β-Si3N4 (0001) surface with NH2 and NH coverages of 6.0 and 6.0 nm⁻², loaded with 2.7 nm⁻² HCl, one impact of a neutral 50 eV Ar atom, incident along the normal, on a line that passes 1.67 Å from Cl 1.9 Å above the top and 1.51 Å from H 0.5 Å above the top, slab at 0 K, at the moment of the greatest force on the projectile | RPBE on r2SCAN geometries (remark: not checked against measurements; one trajectory, not a mean) | potential energy (relative to the slab at rest and the projectile far away): 13.30 eV
fluorinated (-111) surface of monoclinic HfO2 with 18.3 fluorine atoms per square nanometer, one impact of a neutral 5 eV F atom, incident along the normal, aimed at a point 0.1 Å from the highest Hf atom, on a line that passes 0.54 Å from F 1.8 Å above the top and 0.10 Å from Hf at the top, slab at 0 K, at the moment of the greatest force on the projectile | RPBE on r2SCAN geometries (remark: not checked against measurements; one trajectory, not a mean) | potential energy (relative to the slab at rest and the projectile far away): 2.46 eV
GaN(0001) with an Cl to top-Ga ratio of 3:4, one impact of a neutral 25 eV Ar atom, incident along the normal, aimed at a point 0.1 Å from the middle of the widest gap between the top atoms, on a line that passes 0.89 Å from Ga 0.1 Å below the top and 0.96 Å from N 0.7 Å below the top, slab at 0 K, at the moment of the greatest force on the projectile | RPBE on r2SCAN geometries (remark: not checked against measurements; one trajectory, not a mean) | potential energy (relative to the slab at rest and the projectile far away): 13.52 eV
bare Si(100), with buckled dimers (p(2×2)), one impact of a neutral 5 eV F atom, incident along the normal, aimed at a point 0.1 Å from the highest Si atom, on a line that passes 0.10 Å from Si at the top and 1.82 Å from Si 1.4 Å below the top, slab at 0 K, at the moment of the greatest force on the projectile | PBEsol on r2SCAN geometries (remark: not checked against measurements; one trajectory, not a mean) | potential energy (relative to the slab at rest and the projectile far away): 1.29 eV
α-quartz SiO2(0001) with 9.7 geminal silanols per nm², after adding 2.8 HF per nm², one impact of a neutral 50 eV Ar atom, incident along the normal, on a line that passes 1.49 Å from H 2.4 Å above the top and 1.65 Å from O 1.6 Å above the top, slab at 0 K, at the moment of the greatest force on the projectile | r2SCAN+rVV10 on r2SCAN geometries (remark: not checked against measurements; one trajectory, not a mean) | potential energy (relative to the slab at rest and the projectile far away): 17.60 eV
TiN(111), with a full layer of NH in the places of the next N, one impact of a neutral 25 eV Ar atom, incident along the normal, on a line that passes 1.44 Å from H 1.0 Å above the top and 1.54 Å from H 1.0 Å above the top, slab at 0 K, at the moment of the greatest force on the projectile | DFT-r2SCAN (remark: not checked against measurements; one trajectory, not a mean) | potential energy (relative to the slab at rest and the projectile far away): 16.96 eV
restructured form of amorphous Al2O3 with F, one impact of a neutral 25 eV Ar atom, incident along the normal, on a line that passes 0.41 Å from Al 1.6 Å below the top and 1.94 Å from O 0.8 Å below the top, slab at 0 K, at the moment of the greatest force on the projectile | DFT-r2SCAN (remark: not checked against measurements; one trajectory, not a mean; a learned potential made the glass) | potential energy (relative to the slab at rest and the projectile far away): 13.69 eV